Computed values

formula	space group	theory	result
monoclinic Ni₅HgBr₁₂	No. 12	r2SCAN+U+rVV10	sizes of spin moments (with spin-orbit coupling, Ni) 1.63 μB; net spin moment (with spin-orbit coupling) 2.00 μB per formula unit
orthorhombic Co₂Zr₃Hf	No. 42	r²SCAN	sizes of spin moments (with spin-orbit coupling, Co) 0.83 μB
trigonal Pt₂CoO₆	No. 162	r2SCAN+U	sizes of spin moments (with spin-orbit coupling, Co) 2.72 μB; sizes of spin moments (with spin-orbit coupling, Pt) 0.21 μB; sizes of spin moments (with spin-orbit coupling, O) 0.24 μB; net spin moment (with spin-orbit coupling) 4.84 μB per formula unit
tetragonal VPbF₅	No. 87	r2SCAN+U	sizes of spin moments (with spin-orbit coupling, V) 1.50 μB; net spin moment (with spin-orbit coupling) 0.50 μB per formula unit